formula; space group; system; method; result; lab value
SnTe; R3m; temperature: 300; Boltzmann equation in PET-MAD, on a structure that the potential relaxed and DFT didn't; "phonon mean free path at which the normalized cumulative κL reaches 0.5 (BTE with an MLFF, T = 300 K) 4.4 nm; κph(300 K) along a from Boltzmann transport with a machine-learned force field 2.09 W/(m K); b-axis lattice thermal conductivity at 300 K (machine-learned interatomic potential, phonon BTE) 2.09 W/(m K); MLIP-based BTE lattice thermal conductivity along c at 300 K 1.94 W/(m K)"; SnTe (Fm-3m): thermal conductivity = 9.1 W/(m K) (300 K)
rhombohedral Bi2Ca3Te6; R-3m; temperature: 300; Boltzmann equation in PET-MAD, on a structure that the potential relaxed and DFT didn't; phonon mean free path at which the normalized cumulative κL reaches 0.5 (BTE with an MLFF, T = 300 K) 20.8 nm; -